DFT results

transition-state theory on PBE0-D3(BJ) on r²SCAN+rVV10 geometries run on amorphous-phase As2Se3, one CH4 molecule (remark: not checked against measurements; a learned potential made the glass; uncertain by an order of magnitude or more; a real film may be far more permeable; in some cells one of the path's saddles is unconfirmed, so the barrier may be too low, or a lower path may be missing) finished: base-10 logarithm of the dilute-gas permeability P in mol/(m s Pa) at 25 °C, median across 5 cells = -30.5, base-10 logarithm of the dilute-gas permeability P in mol/(m s Pa) at 200 °C, median across 5 cells = -24.7, base-10 logarithm of the dilute-gas permeability P in mol/(m s Pa) at 400 °C, median across 5 cells = -21.6